When Mg4ZnS5 [R3m] (+1.5% uniaxial strain along [11-20], other dimensions held) is calculated with r²SCAN, the hole eff. mass (directional harmonic avg.) is 0.724 mₑ, the strain energy is 1.472 meV per atom and the uniaxial tensile stress (negative in compression) is 1.496 GPa.
When MnSc₆TeSe [P6̄2m] is calculated with HSE, the computed band-gap energy is 0.00 eV.
We ran PBEsol+DMFT on NiGdP₂ [P4/nmm] and found that its maximum dynamically screened moment of a d shell in the paramagnetic state is 0.105 μ_B, its largest equal-time local magnetic moment of any d shell is 1.002 μ_B and its quasiparticle mass renormalization is 1.193.
When AgCr₂S₄ [Fd3̄m] (↑↑↓↓ spin order) is calculated with DFT-LDA, the total magnetic moment per atom is 0.00 Bohr magnetons per atom.
When InCuHf [P6̄2m] is calculated with r²SCAN, the density of electronic states g(E) within roughly 0.2 eV on either side of the Fermi level is 0.303 states/eV per atom.
When GaHgMn₄C₂ [P6̄m2] is calculated with r²SCAN, the total magnetic moment per atom is 1.28 Bohr magnetons per atom.
We ran B3LYP on PbGaIO₆ [P312] and found that its computed band-gap energy is 3.43 eV.
We ran r²SCAN on Zn₂Co₂La [I4/mmm] (at the lattice parameters of LaPt₂Zn₂) and found that its average nearest-neighbour interatomic distance is 2.629 angstrom and its mean distance between the cobalt site and the 5 closest atoms is 2.633 angstrom.
We ran GGA-PBEsol on SnCdPbSe₃ [P3m1] (remark: doubtful: the gap is so narrow that the bands may be crossed or inverted) and found that its computed lowest direct bandgap is 0.160 eV.
We ran PET-OMat-S (machine-learned potential) on Al₇Cu₂Ni₅ [Cmmm] and found that its atomic volume is 12.3 Å3/atom.
When Sc₂Ba₂O₅ [Pbam] (under an applied pressure of 8 GPa) is calculated with HSE, the absorption edge at α = 10 μm⁻¹ is 6.017 eV, the spectral reflectance at 589 nm is 10.71 %, the n(589 nm) is 1.973, the optical constant k at λ = 589 nm is 0.000, the n(193 nm) is 2.558 and the optical constant k at λ = 193 nm is 0.257.
When V₃C [Pmmn] is calculated with PET-OMAD-S (machine-learned potential), the θD from elastic constants is 611.5 K.
When La4Co2ZnCd2 [Pm] (-1.5% biaxial strain in the (001) plane) is calculated with GGA-PBEsol, the atomic volume is 23.3 Å3/atom.
When Nb3Si [I-4] is calculated with GGA-PBEsol, the density of electronic states g(E) within roughly 0.4 eV on either side of the Fermi level is 0.803 states/eV per atom.
We ran AK13 on CdAu₂SiSe₃Te [Cm] (under an applied pressure of 0.5 GPa) and found that its computed lowest direct bandgap is 0.745 eV.
We ran PET-OMat-S (machine-learned potential) on Cu₂FeMnTe₄ [P4̄2m] (remark: doubtful: it relaxed to a cell whose proportions differ from the given one's by over 8%) and found that its atomic volume is 25.0 Å3/atom.